Calculated properties

Calculations on an unsupported (112) nanosheet comprising 8 cationic layers of t-Hf0.5Zr0.5O2 (P42/nmc) (Miller indices referred to a 3.6 × 3.6 × 5.2 Å cell, alternating Hf and Zr planes, under -3% biaxial strain, clean surfaces) with one-shot HSE06 on r²SCAN+rVV10 orbitals and geometries (remark: not checked against measurements; the film left that phase as it relaxed, and what it became depends on the search) yield an excess energy per surface area (mean of both faces, relative to the equally strained crystal) of 1.371 J/m² and an energy relative to the bulk monoclinic (P21/c) phase without strain of 553.4 meV per cation.

With r²SCAN, we obtain for substitutional Ru on the Si site at the (112)[1-10] symmetric tilt grain boundary of C11b MoSi2 (solute concentration per unit boundary area: 1.22 nm⁻²) (remark: not checked against measurements) a segregation energy from the same sort of site in bulk MoSi2 (negative if bound) (most stable site) of -2.69 eV.

Calculations on tetragonal (P42/nmc) Hf0.5Zr0.5O2 with Ga on 6.25% of the cation sites and compensating vacancies on 1.56% of the O sites (clamped to the polar phase's (111) plane at +2% biaxial strain, in its own lowest orientation, one quasi-random Hf15Zr15Ga2O63 cell) with r²SCAN (remark: not checked against measurements; the tetragonal cell is distorted, and is tetragonal only on average) yield a shortest edge of the pseudocubic cell of 5.091 Å, a middle edge of the pseudocubic cell of 5.098 Å and a longest edge of the pseudocubic cell of 5.248 Å.

Calculations on the gas-phase reaction AlMe2(NEt2) → AlHMe2 + EtN=CHMe with ωB97M-V//PBE0-D3(BJ) in PySCF (remark: not checked against measurements) yield a reaction enthalpy at 298 K of 166.1 kJ/mol.